[LAK on r2SCAN geometries] amorphous In-Ga-Zn-O (In:Ga:Zn = 3:1:1), O atom (bonded to 3 In and 1 Ga; 3.40 Å from the defect) at an O vacancy holding one H (charge +1; as H on metal; the missing O was bonded to 2 In and 2 Zn; nearest metals Zn at 2.0 Å, In at 2.1 Å, In at 2.4 Å, Zn at 2.6 Å and Zn at 3.1 Å) (remark: such values missed their lab check; a learned potential made the glass): electric quadrupole coupling constant C_Q of the O-17 nucleus = -1.57 MHz
[ωB97X-D3(BJ)] gaseous BBr3(OMe2), name: tribromo(dimethyl ether)boron: center-to-ligand d_min(B–Br) = 1.978 angstrom, maximum centre-to-ligand B–Br distance = 1.991 angstrom, B–O distance = 1.598 angstrom, smallest bromine–boron–bromine angle = 111 °, ∠(Br–B–Br)_max = 113 °, Br-B-O bond angle (min.) = 106 °
[harmonic transition-state theory on rev-vdW-DF2] reaction Al(CH3CH(CH2)CH3)(iPr-amd)* → Al(CH3CH(CH2)CH3)* + iPr-amd* on Al/Co-terminated CoAl(110), iPr-amd: N,N'-diisopropylacetamidinate (remark: this method missed its lab check on barriers): log10 of the forward rate constant in s⁻¹ at 200 °C = 6.9, log10 of the forward rate constant in s⁻¹ at 300 °C = 7.9, log10 of the forward rate constant in s⁻¹ at 400 °C = 8.6, log10 k_b (s⁻¹ per site, unit coverages) at 300 °C = 8.4
[HSE06-D3(BJ)//r2SCAN+rVV10] otherwise clean silicon (001)-2×1 surface with one carbon atom just beneath the site, reaction SiH2* → SiH* + H* (decomposition of an adsorbed fragment; the group's H moves to a surface Si atom that is bonded to its site) bridging neighbouring atoms of two dimers in one row (Si and Si), 2.36 nm² surface cell (remark: r2SCAN+rVV10 missed its lab check on barriers; a state with two lone dangling bonds may have a lower, spin-polarized form): activation barrier = 0.66 eV, reverse activation barrier E_a(rev) = 0.73 eV
[ωB97M-V//r2SCAN+rVV10] uncovered monoclinic WO3 (001), etch step HCl(g) → Cl (on 1 W) + H (on 1 O) (HCl splitting its H-Cl bond, starting over W and O), 1.08 nm² surface cell (remark: not checked against measurements): forward activation barrier starting from the adsorbed reactant = 0.15 eV, energy of the transition state relative to the isolated reactants = -0.39 eV, barrier height for the reverse reaction = 0.05 eV, effective activation energy E_a,eff (largest uphill climb from any state to a later one) = 0.15 eV
[ωB97X-D3(BJ)] gaseous ZnMe2(PH3), name: dimethyl(phosphine)zinc: energy of zero-point vibrations = 2.625 eV
[ωB97M-V/SMD//B3LYP-D4] wet-etch step in which HCl in water breaks the Ge-O bond of the GeO2 cluster model GeCl(OH)2-OGeH3, 3 extra explicit H2O, [preassociated etchant] = 1 M, associative mechanism (remark: this method missed its lab check): electronic energy of the exit-channel complex relative to the separated-reactant asymptote = -37.9 kJ mol⁻¹
[CCSD(T)//ωB97X-D3(BJ)] the gas-phase dissociative ionization e⁻ + WH2F → WHF⁺ + H + 2 e⁻ (remark: not checked against measurements): thermochemical threshold at 0 K = 11.31 eV
[LAK on r2SCAN geometries] amorphous In-Ga-Zn oxide (In:Ga:Zn = 5:1:6), O atom (bonded to 2 In and 2 Zn; 3.37 Å from the defect) at interstitial H (charge -1; as a hydroxyl; nearest metals Zn at 2.3 Å, Zn at 2.4 Å, In at 2.7 Å, In at 2.7 Å and In at 3.1 Å) (remark: such values missed their lab check; a learned potential made the glass; metals trap two of the electrons, and in HSE06 such forms are almost never as stable as charge +1; includes a lasting rearrangement of the glass): electric quadrupole coupling constant C_Q of the O-17 nucleus = -1.46 MHz
[RPBE] BH3 on clean Ir(111), molecular adsorbate, areal density 0.98 nm⁻² (remark: the same calculation in r2SCAN+rVV10 missed its lab check; counts from the monomer, though the vapour can be largely dimers; at best metastable, as a reacted form is lower in r2SCAN+rVV10): E_ad (negative values indicate attraction to the surface) = -2.09 eV
[DFT-r2SCAN] amorphous In-Ga-Zn-O (In:Ga:Zn = 1:4:1), Ga atom (bonded to 5 O; 2.39 Å from the defect) at an O vacancy holding two H (charge 0; as two H on metals; the missing O was bonded to 3 Ga; nearest metals Ga at 1.8 Å, Ga at 2.0 Å, Ga at 2.4 Å, Ga at 2.8 Å and Zn at 3.2 Å) (remark: not checked against measurements; a learned potential made the glass; with the core hole its sign may differ): initial-state contribution to the Ga 1s binding energy shift from the average over Ga atoms in the defect-free film = 0.20 eV, initial-state contribution to the Ga 1s binding energy shift, referenced to the same atom with no defect present = 0.16 eV
[r2SCAN-D4/SMD//B3LYP-D4] Si-O bond breaking by OH⁻(aq) in SiO2 modeled as a SiF3-OSi(OH)2F cluster, 3 additional explicit water molecules, 1 M etchant, associative mechanism (remark: this method missed its lab check): ΔG(separated reactants → reactant complex) at 25 °C = -38.5 kJ mol⁻¹, free-energy difference at 25 °C (first intermediate, an adduct, minus separated reactants) = -43.1 kJ mol⁻¹, ΔG‡ of TS2 (2 H transfers) measured from the separated reactants at 25 °C = -49.8 kJ mol⁻¹, ΔG(separated reactants → adduct Int2) at 25 °C = -95.6 kJ mol⁻¹, G_rel of the 3rd TS (Si-O bond-forming step, T = 25 °C, zero at separated reactants) = -55.6 kJ mol⁻¹, Gibbs free energy of the third intermediate (adduct) relative to the separated reactants at 25 °C = -66.7 kJ mol⁻¹
[r2SCAN molecular dynamics] C (Fd-3m), recoiling C atom, bonded to 4 C, 184-atom cell at 0 K, kicked along [-1 -0.32 -0.49], 54° from pointing at a bonded neighbour, on a line that passes 0.4 Å from the C atom 2.9 Å ahead, one trajectory after a recoil of 42.8 eV: primary knock-on atom (PKA) kinetic energy E_k at a simulation time of 24.88 fs = 1.72 eV, primary knock-on atom (PKA) kinetic energy E_k at a simulation time of 36.68 fs = 1.43 eV, primary knock-on atom (PKA) kinetic energy E_k at a simulation time of 53.62 fs = 0.18 eV, primary knock-on atom (PKA) kinetic energy E_k at a simulation time of 81.84 fs = 0.14 eV, primary knock-on atom (PKA) kinetic energy E_k at a simulation time of 120.42 fs = 0.12 eV
[PBEsol ΔSCF on r2SCAN+rVV10 geometries] clean Cu(111), O atom (bonded to Ru, and to 3 Cu of the surface; one of 3 alike) of intact adsorbed RuO4, at a coverage of 1.14/nm² (remark: not checked against measurements): O 1s core-level shift (CLS) from O bound to Ru in gas-phase RuO4 after conversion to the vacuum scale by adding the adsorbate-free surface's work function = -4.46 eV
[ωB97M-V//ωB97X-D3(BJ)] the gas-phase dissociative electron attachment e⁻ + InMe(OSiH3) → In(OSiH3) + CH3⁻ (remark: not checked against measurements): thermochemical threshold at 0 K = 0.50 eV
[optB88-vdW//r2SCAN+rVV10] clean Ru(0001), reaction CF3C2H4SH → C3H4F3S* + H* (by C-H scission), 1.01 nm² supercell (remark: r2SCAN+rVV10 missed its lab check on barriers): E_TS − E_IS, with the adsorbed state as initial state (IS) = 0.71 eV, apparent barrier (transition state vs. separated reactants) = -0.90 eV
[RPBE on rescaled rev-vdW-DF2 geometries] one Rh atom filling a single Si vacancy in the top atomic layer of the Si-terminated (111) facet of CoSi2, Rh does not stay on-site when relaxed (remark: the same calculation in rev-vdW-DF2 missed its lab check on pure metals; the thin clean slab is slightly more stable with its upper planes slid): Rh_Si defect formation energy with chemical potentials from solid Rh and solid Si = -0.12 eV, segregation energy E_seg with respect to the same type of site at a depth of 6.1 Å (negative if this site is favoured) = -0.35 eV
[PBEsol ΔSCF on r2SCAN+rVV10 geometries] O-covered Mo(110) (0.50 ML, threefold sites, 2×1), N atom (in C2H6N; bonded to 2 C, and to 2 Mo of the surface) of reacted Ta(NMe2)5 (split into C8H24N4Ta (on Mo and O) and C2H6N (on Mo)), at a coverage of 0.89/nm² (remark: its lab check passed, but had no case like this; other products may be lower): N 1s core-level binding energy (CLBE, Fermi-level reference, aligned to one measured peak) = 398.58 eV
[DFT-r2SCAN] initially clean TiN(100) with 8.4 F atoms added per nm², recoil ejection of F from the surface, 0.71 nm² slab at 0 K, outermost F launched along the outward normal, 1 bond to substrate Ti: initial length of the F–Ti bond to the surface = 1.77 angstrom, Bader charge on the kicked F atom before the kick = -0.59 e, average Bader charge on the bonded Ti neighbours prior to recoil = 2.04 e
[r2SCAN-D4//ωB97X-D3(BJ)] gas-phase dissociative electron attachment e⁻ + WCl5(SMe2) → WCl4(SMe2) + Cl⁻ (remark: not checked against measurements): thermochemical threshold at 0 K = -0.74 eV
[PBEsol ΔSCF on r2SCAN+rVV10 geometries] α-cristobalite SiO2(101) with 4.9 Q³ silanols/nm², O atom (in a molecule with no bond to the surface; bonded to C; accepting 2 H bonds from O) of intact adsorbed butanal, at a coverage of 0.61/nm² (remark: its lab check passed, but had no case like this; at best metastable, as a reacted form is lower): oxygen 1s ionisation energy referred to the adsorbate-free surface's vacuum level after calibration against a single measured line = 538.79 eV, ΔE_B(O 1s) relative to the substrate line = 0.85 eV
[CCSD(T)//ωB97X-D3(BJ)] the gas-phase dissociative ionization e⁻ + TiMeF2 → TiMeF⁺ + F + 2 e⁻ (remark: not checked against measurements): thermochemical threshold at 0 K = 13.86 eV
[TASK on r2SCAN geometries] In-doped Si3Ge (P-4m2, 0.694% of Si sites substituted, 2.5×10²⁰ cm⁻³), ordered alloy, periodic array of neutral dopants, site beside 2 Si and 2 Ge, at the undoped r2SCAN lattice, site symmetry mm2, no spin-orbit coupling (remark: not checked against measurements; another form is close in energy, and other methods may prefer it): valence band maximum minus Fermi energy for the pristine crystal with an equal number of holes in the rigid-band picture = 0.164 eV, DOS(E_F) of the pristine host under equivalent rigid-band hole doping = 2.6e+21 per eV per cm³
[r2SCAN+rVV10] a bilayer of α-In2Se3-type Ga2S3 (fourfold side down) on α-In2Se3-type Ga2S3 (fourfold side up) in AcBbA AcCbA stacking, sites lettered from the bottom, anions in capitals (remark: not checked against measurements): energy relative to AcBbA BaAcB stacking = 68.32 meV per unit cell, d_int (distance between the layers' facing atomic planes) = 3.841 angstrom
[DFT-r2SCAN] cubic Ta (Im-3m), tensile loading in the [111] direction, uniaxial stress state (remark: the structure may change to another form before the highest stress): true tensile stress σ at ε = 9.4% = 12.2 GPa, true tensile stress σ at ε = 10% = 12.2 GPa, true tensile stress σ at ε = 12.5% = 14.0 GPa, true tensile stress σ at ε = 15% = 16.6 GPa, true tensile stress σ at ε = 17.5% = 19.2 GPa, true tensile stress σ at ε = 20% = 21.7 GPa
[transition-state theory on ωB97M(2)//ωB97M-V] gas-phase reaction BMe2(iBu) → BHMe2 + Me2C=CH2 (remark: not checked against measurements): lg(k∞/s⁻¹) at T = 200 °C = -1.5, lg(k∞/s⁻¹) at T = 300 °C = 0.9, lg(k∞/s⁻¹) at T = 400 °C = 2.6
[r2SCAN ΔSCF on r2SCAN+rVV10 geometries] bare α-Al2O3(0001), surface O atom (bonded to 3 Al, and to Cl of the adsorbate; 0.1 Å below the adsorbate-free surface's top heavy atom) beside reacted Cl2 (split into Cl (on O) and Cl (on Al)), coverage 0.73 per nm² (remark: its lab check passed, but had no case like this; other products may be lower): O 1s XPS shift due to initial-state effects, measured from the substrate's own peak = 3.00 eV
[r2SCAN+rVV10] perovskite BaZrO3 with 2 Ca for Ba in 8 formula units, one quasi-random cell, stress-free, space group Pmm2, pseudocubic axes a ≤ b ≤ c (remark: not checked against measurements; the perovskite cell's tilts and polarity may come from its cation order): average M–X–M angle between connected octahedra = 162.2 °
[DFT-r2SCAN] amorphous Ga2O3, Ga atom (neighbours O at 1.89, 1.92, 2.01 and 2.07 Å; H at 1.57 Å; nearest metal Ga at 2.92 Å; 1.57 Å from the defect) at an O vacancy holding one H (charge -1; as H on metal; the missing O was bonded to 3 Ga; nearest metals Ga at 1.7 Å, Ga at 1.9 Å, Ga at 2.2 Å, Ga at 2.7 Å and Ga at 3.2 Å) (remark: such values missed their lab check; a learned potential made the glass; metals trap two of the electrons, and in HSE06 such forms are almost never as stable as charge +1): gallium-71 quadrupolar coupling C_Q = -26.4 MHz, quadrupolar asymmetry parameter η_Q = 0.26
[transition-state theory on optB88-vdW//r2SCAN+rVV10] clean W(110), HfCl4 adsorbed on a full inhibitor layer of pyrrole (bound by pyrrole → C4H4N* + ½ H2; 4.7 per nm²), 1.48 nm² supercell (remark: not checked against measurements; with estimated vibrations): Arrhenius parameter E_a of molecular desorption at 250 °C = 0.64 eV, common logarithm of k_des in s⁻¹ for the molecularly adsorbed species leaving intact at 150 °C = 8.8, common logarithm of k_des in s⁻¹ for the molecularly adsorbed species leaving intact at 250 °C = 10.3, common logarithm of k_des in s⁻¹ for the molecularly adsorbed species leaving intact at 350 °C = 11.3
[vdW-DF2] SiMe3Cl adsorbed on Co(0001), with a full layer of H in fcc hollows, molecular adsorbate, areal density 1.19 nm⁻² (remark: not checked against measurements): E_ad (negative values indicate attraction to the surface) = -0.37 eV
[ωB97M-V//ωB97X-D3(BJ)] the reactant complex of the gas-phase protolysis MoF6 + N2H4 → Mo(NH2NH)F5 + HF, singlet (remark: not checked against measurements): H_rel (298 K, separated reactants as zero) = -77.4 kJ mol⁻¹